Crystal, Case, Functional, Remark, Result
amorphous Na2Si2O5, "Ti on Si's site, mean over sites", r2SCAN meta-GGA, the same calculation in HSE06 failed its lab check; a learned potential made the glass, donor level (0/+) above Ev -0.31 eV; acceptor level (-/0) above Ev 3.89 eV; double acceptor level (2-/-) above Ev 4.59 eV
amorphous Ti44La22Si20Hf14 oxide, -, r²SCAN+rVV10, a learned potential made the glass; this method failed its lab check; its conductivities tend to be low, Allen–Feldman (AF) thermal conductivity at T = 300 K 0.768 W/(m·K); heat diffusivity at 300 K 0.334 mm²/s
"amorphous indium-gallium-zinc-oxygen (14.3 at.% In, 14.3 at.% Ga, 14.3 at.% Zn and 57.1 at.% O)", "silver on the indium site (AgIn), site average", HSE06 hybrid DFT, this method missed its lab check; a learned potential made the glass, "Et − EV, vertical transition +1 → 0 1.65 eV; energy separation from the vertical +1 → 0 level up to the conduction band edge 1.00 eV; Et − EV, vertical transition -1 → 0 0.37 eV; energy separation from the vertical -1 → 0 level up to the conduction band edge 2.32 eV; Et − EV, vertical transition -2 → -1 0.83 eV; energy separation from the vertical -2 → -1 level up to the conduction band edge 1.86 eV"
amorphous Te₀.₆₃Sb₀.₁₉Si₀.₁₈, -, r²SCAN+rVV10, a learned potential made the glass; this method failed its lab check; its conductivities tend to be low, "thermal conductivity (Allen-Feldman, 600 K) 0.125 W/(m·K)"